{"formula": "monoclinic VZr5C6", "sg": "C2/m, No. 12", "xc": "LAK", "density of electronic states g(E) within roughly 0.4 eV on either side of the Fermi level [states/eV per atom]": 0.252}
{"formula": "trigonal Al2InB5N8", "sg": "P3m1, No. 156", "case": "on the lattice of GaAl2B5N8", "xc": "HSE06+D3(BJ)", "density of electronic states g(E) within roughly 0.4 eV on either side of the Fermi level [states/eV per atom]": 0.139}
{"formula": "orthorhombic NbHf3O8", "sg": "Cmmm, No. 65", "xc": "DFT-r2SCAN", "remark": "doubtful: a missing or small moment may come from starting with too little spin, or none", "density of electronic states g(E) within roughly 0.4 eV on either side of the Fermi level [states/eV per atom]": 0.410}
{"formula": "rhombohedral WNb2TaC4", "sg": "R-3m, No. 166", "case": "R-3m order with 20% unlike pairs", "xc": "DFT-PBEsol", "density of electronic states g(E) within roughly 0.4 eV on either side of the Fermi level [states/eV per atom]": 0.372, "largest normal-mode wavenumber at the simulation cell's Brillouin-zone center [cm^-1]": 681.8, "total energy with respect to the R3m configuration with 20% unlike-atom pairs [meV atom⁻¹]": 2.532}
{"formula": "orthorhombic Ti6CuCo5", "sg": "Cmmm, No. 65", "case": "+2% biaxial strain in the (100) plane, other dimensions held", "xc": "DFT-PBEsol", "density of electronic states g(E) within roughly 0.4 eV on either side of the Fermi level [states/eV per atom]": 1.142, "spin polarization near EF [%]": 11.69, "largest local spin magnetic moment μ_spin [μ_B]": 0.822, "elastic strain energy [meV atom⁻¹]": 12.17, "avg. in-plane stress (+ = tension) [GPa]": 7.309}
{"formula": "hexagonal SnGa5Ba5", "sg": "P-6m2, No. 187", "case": "+1.2% biaxial strain in the (0001) plane", "xc": "SG4", "density of electronic states g(E) within roughly 0.4 eV on either side of the Fermi level [states/eV per atom]": 0.433}
{"formula": "monoclinic NbGa4O8", "sg": "C2/m, No. 12", "xc": "DFT-PBEsol", "density of electronic states g(E) within roughly 0.4 eV on either side of the Fermi level [states/eV per atom]": 0.157}
{"formula": "orthorhombic Cd8Se5STe2", "sg": "F222, No. 22", "xc": "DFT-PBEsol", "density of electronic states g(E) within roughly 0.4 eV on either side of the Fermi level [states/eV per atom]": 0.319}
{"formula": "orthorhombic Co4Ir2V3Ta", "sg": "Amm2, No. 38", "xc": "BEEF-vdW", "density of electronic states g(E) within roughly 0.4 eV on either side of the Fermi level [states/eV per atom]": 0.973}
{"formula": "monoclinic Nb9Ta2", "sg": "C2/m, No. 12", "case": "+4.5% uniaxial strain along [001]", "xc": "DFT (LDA)", "density of electronic states g(E) within roughly 0.4 eV on either side of the Fermi level [states/eV per atom]": 1.375}
{"formula": "monoclinic V4S2Te3Se3", "sg": "Pm, No. 6", "xc": "r2SCAN+rVV10", "density of electronic states g(E) within roughly 0.4 eV on either side of the Fermi level [states/eV per atom]": 0.359, "spin polarization near EF [%]": 5.02, "largest local spin magnetic moment μ_spin [μ_B]": 1.165}
{"formula": "orthorhombic Mo6ZrHfN8", "sg": "Fmmm, No. 69", "xc": "OFR2", "density of electronic states g(E) within roughly 0.4 eV on either side of the Fermi level [states/eV per atom]": 0.554}